Simulation summary

r2SCAN+D3(BJ)+SOC gives RbSnInCl6 (P312) (remark: doubtful) a direction-averaged hole mass m_h (harmonic mean) of 6.582 m0.
rVV10 gives YNbIr2Sb2 (#31) a direction-averaged hole mass m_h (harmonic mean) of 0.546 m0.